## O-doped hcp-Co at 450 K
DFT-r2SCAN results
segregation energy at the most favorable site: -0.650 eV
volume change per dissolved impurity atom: 9.749 Å^3